We ran vdW-DF-C09 on a neutral Si-on-Ge antisite (site 3 of 4) in GeSi2 (Cm) (36-atom cell, Ge-rich) (remark: doubtful: it includes the strain energy of another functional's geometry) and found that its formation energy is -0.10 eV.